Simulation summary

Sc6As5Te (No. 194) by r2SCAN -> net magnetic moment 0.00 μB/atom
ZnTe by r2SCANh -> net magnetic moment 0.00 μB/atom
post-perovskite CaPtO3 by PBE0 -> net magnetic moment 0.00 μB/atom
Ag7Te3S (No. 160) by r2SCAN+rVV10 -> net magnetic moment 0.00 μB/atom
CuGeAsSe (No. 29) by r2SCAN+rVV10 -> net magnetic moment 0.00 μB/atom
Y2(CN2)3 (No. 167) by HSE06 -> net magnetic moment 0.00 μB/atom
BeI2 (No. 72) by HSE06+D3 -> net magnetic moment 0.00 μB/atom
CuMo2O7 (P2/c) by r2SCAN+U -> net magnetic moment 0.00 μB/atom
zinc-blende GeSi (F-43m) by HSE06 -> net magnetic moment 0.00 μB/atom
NOF (No. 11) by optB86b-vdW -> net magnetic moment 0.00 μB/atom
TlV3O8 (No. 11) by r2SCAN -> net magnetic moment 0.00 μB/atom
Zr3ON (No. 12) by r2SCAN -> net magnetic moment 0.00 μB/atom
Ca2V3O8 (C2/m) by r2SCAN+U+rVV10 (remark: the magnetic order is undecided) -> net magnetic moment 0.23 μB/atom
Na2ZnO2 (P21/c) by r2SCAN -> net magnetic moment 0.00 μB/atom
KAg3Cd2 (No. 63) by r2SCAN -> net magnetic moment 0.00 μB/atom
Cd3ZnO4 (No. 31) by HSE06 -> net magnetic moment 0.00 μB/atom
KZnSb (No. 187) by r2SCAN -> net magnetic moment 0.00 μB/atom
Cu2NiO4 (No. 15) by r2SCAN+U -> net magnetic moment 0.00 μB/atom
Ca6Al7O16F (No. 122) by r2SCAN -> net magnetic moment 0.00 μB/atom
Hg2CdTe3 (No. 9) by r2SCAN+rVV10 -> net magnetic moment 0.00 μB/atom
CaZrTi2O7 (No. 2) by r2SCAN+rVV10 -> net magnetic moment 0.00 μB/atom
MgO by HSE06 -> net magnetic moment 0.00 μB/atom
Cu2TiAl (Fm-3m) by r2SCAN -> net magnetic moment 0.00 μB/atom
La2HgC2 (No. 139) by PBEsol -> net magnetic moment 0.00 μB/atom
TlBaVO4 (No. 62) by r2SCAN -> net magnetic moment 0.00 μB/atom
Mg2CrNb2O8 (No. 15) by r2SCAN -> net magnetic moment 0.31 μB/atom
CdAs2 (P-3m1) by r2SCAN+D4 -> net magnetic moment 0.00 μB/atom
Ce2Pt6Al (No. 164) by r2SCAN -> net magnetic moment 0.00 μB/atom
In2AsS (P4/mmm) by r2SCAN -> net magnetic moment 0.00 μB/atom
Pr4Re6O19 (No. 197) by r2SCAN (remark: 4f moments left out) -> net magnetic moment 0.00 μB/atom
Mg2Pd5Sb (No. 55) by r2SCAN -> net magnetic moment 0.00 μB/atom
In5SnSb3Te (No. 1) by r2SCAN -> net magnetic moment 0.00 μB/atom